Computed values

Within rev-vdW-DF2 on r2SCAN+rVV10 geometries, the reaction Si-OH + H2S → Si-SH + H2O of one molecule with one Si-OH bond in a-SiO2 with OH:Si = 1:6 (Si36O75H6 cell) (for cleavage of one typical Si–O bond of length 1.61 Å, Si center bound to 4 O, departing O bound to 1 H and 1 Si, Si–O–H angle 120°) (remark: barely checked against measurements; the glass is a bond-switching model; probably about 0.2 eV too low, to judge by coupled cluster on molecules) is found to have a TS energy (relative to the isolated molecule and bare glass) of 1.42 eV and a reaction barrier measured from the molecule's most stable state beside the bond of 1.85 eV.
The etch step (*O)2SiF2 + CF3(g) → (*O)SiF2• + *OCF3 (CF3• breaking the Si-O back bond, from the O side; once the site has reacted with 1 HF) on non-crystalline SiO2 with 4.1 F atoms per square nanometre (site with one Si atom initially bonded to two F (1.56, 1.57 Å) and two O (1.60, 1.60 Å), 1.45 nm² surface cell) was studied in ωB97M-V//r2SCAN+rVV10 with a CCSD(T) cluster correction (remark: this method missed its lab check on barriers; a structure isn't fully relaxed; one patch of a glass that a learned potential made; one site of one small amorphous model; semilocal DFT tends to lower or remove radicals' barriers; the surface is metastable, as it has a lower form), where its energy of the TS referenced to the separated reactants equals 3.67 eV.
Within rev-vdW-DF2 on r2SCAN+rVV10 geometries, the reaction Ga-O + CH3OH → Ga-OCH3 + H-O of one molecule with one Ga-O bond in amorphous InGaZnO4 (at one 1.91 Å bond picked for a low transition state, with the attacked Ga bonded to 5 O, and the leaving O to 2 Ga and 1 In at angles of 104° and 105° to the bond) (remark: barely checked against measurements; a learned potential made the glass; other bonds change too; probably about 0.2 eV too low, to judge by coupled cluster on molecules; the search is unsure in glasses with a metal) is found to have a TS energy (relative to the isolated molecule and bare glass) of 0.93 eV.
Within HSE06-D3(BJ)//r2SCAN+rVV10, the etch step (*NH)2(*O)SiF + HCl(g) → (*NH)2SiClF + *OH (HCl breaking the Si-O back bond) on amorphous Si2N2O surface bearing 1.7 NH2 groups, 3.4 OH groups and 3.4 NH groups per square nanometer (reactant geometry at the Si center: r(Si-F) = 1.59 Å, r(Si-O) = 1.64 Å, r(Si-N) = 1.69, 1.71 Å, the 1.64 Å bond dissociates, in-plane cell area 1.18 nm²) (remark: r2SCAN+rVV10 missed its lab check on barriers; a higher saddle may lie on the way; its edge-sharing tetrahedra may be unusually reactive; one patch of a glass that a learned potential made; one site of one small amorphous model; the surface is metastable, as it has a lower form) is found to have a ΔE‡ measured from the separated reactants of 1.04 eV and a reverse barrier of 1.21 eV.
The reaction Si-H + H2S → Si-SH + H2 of one molecule with one Si-H bond in H12Si108 model of a-Si:H with 10% H (one 1.49 Å target bond screened for a low TS, attacked Si coordinated by 1 H and 3 Si, leaving H coordinated by 1 Si) was studied in r2SCAN+rVV10 (remark: barely checked against measurements; a learned potential made the glass; other bonds change too; some cells of the glass have a lower form; probably about 0.2 eV too low, to judge by coupled cluster on molecules), where its TS energy (relative to the isolated molecule and bare glass) equals 1.24 eV.
Within r2SCAN on r2SCAN+rVV10 geometries, the reaction Si-CH3 + H2S → Si-SH + CH4 of one molecule with one Si-CH3 bond in hydrogenated amorphous silicon-carbon alloy (a-SiC:H) with 42 at.% H (model composition Si40C44H60) (site: one bond selected for low TS energy, length: 1.85 Å, attacked Si neighbours: 4 C, leaving C neighbours: 3 H + 1 Si, angles to the bond at C: 105°, 111°, 116°) (remark: barely checked against measurements; the glass is a bond-switching model; probably about 0.2 eV too low, to judge by coupled cluster on molecules) is found to have a TS energy (relative to the isolated molecule and bare glass) of 2.31 eV and a reaction barrier measured from the molecule's most stable state beside the bond of 1.84 eV.
Within PBE0-D3(BJ) on r2SCAN+rVV10 geometries, the reaction Al-O + CH3OH → Al-OCH3 + H-O of one molecule with one Al-O bond in LaAlO3 (amorphous) (at one 1.78 Å bond picked for a low transition state and for a low product, with the attacked Al bonded to 4 O, and the leaving O to 3 Al and 1 La at angles of 91°, 92° and 175° to the bond) (remark: barely checked against measurements; a learned potential made the glass; other bonds change too; probably about 0.2 eV too low, to judge by coupled cluster on molecules; the search is unsure in glasses with a metal; the attacked bond doesn't fully break) is found to have a TS energy (relative to the isolated molecule and bare glass) of 0.43 eV and a reaction barrier measured from the molecule's most stable state beside the bond of 0.41 eV.
The reaction Si-O + HF → Si-F + H-O of one molecule with one Si-O bond in amorphous La2Si2O7 (mean over 2 typical bonds) was studied in r2SCAN+rVV10 (remark: barely checked against measurements; a learned potential made the glass; probably about 0.2 eV too low, to judge by coupled cluster on molecules; the search is unsure in glasses with a metal; many such bonds gave no path; the molecule may have easier ways to react; at some sites the attacked bond doesn't fully break), where its TS energy (relative to the isolated molecule and bare glass) equals 0.55 eV.
The reaction Si-C + H2S → Si-SH + H-C of one molecule with one Si-C bond in Si42C10O64 model of amorphous silicon oxycarbide containing 9 at.% carbon and no hydrogen (lowest identified by screening such bonds) was studied in rev-vdW-DF2 on r2SCAN+rVV10 geometries (remark: barely checked against measurements; the glass is a bond-switching model; probably about 0.2 eV too low, to judge by coupled cluster on molecules), where its TS energy (relative to the isolated molecule and bare glass) equals 1.46 eV.
Within r2SCAN on r2SCAN+rVV10 geometries, the reaction Si-O + HBr → Si-Br + H-O of one molecule with one Si-O bond in BPSG (Si28B6P4O75 model, Si:B:P = 14:3:2) (lowest identified by screening such bonds) (remark: barely checked against measurements; the glass is a bond-switching model; probably about 0.2 eV too low, to judge by coupled cluster on molecules; a higher saddle may lie on the way) is found to have a TS energy (relative to the isolated molecule and bare glass) of 1.06 eV.
Within r2SCAN on r2SCAN+rVV10 geometries, the reaction Si-Si + HBr → Si-Br + H-Si of one molecule with one Si-Si bond in Si40O70 model of amorphous SiOₓ with x = 1.75 (lowest identified by screening such bonds) (remark: barely checked against measurements; the glass is a bond-switching model; probably about 0.2 eV too low, to judge by coupled cluster on molecules) is found to have a TS energy (relative to the isolated molecule and bare glass) of 1.10 eV.
Within r2SCAN on r2SCAN+rVV10 geometries, the reaction Zn-O + H2 → Zn-H + H-O of one molecule with one Zn-O bond in Zn2SiO4 (amorphous) (site picked for a low product: 2.01 Å bond, attacked Zn coordinated by 5 O, leaving O coordinated by 1 Si and 2 Zn at 95°, 140° to the bond) (remark: barely checked against measurements; a learned potential made the glass; other bonds change too; probably about 0.2 eV too low, to judge by coupled cluster on molecules; the search is unsure in glasses with a metal; reducing the cations instead may be far more favourable) is found to have a TS energy (relative to the isolated molecule and bare glass) of 1.13 eV and a reaction barrier measured from the molecule's most stable state beside the bond of 1.14 eV.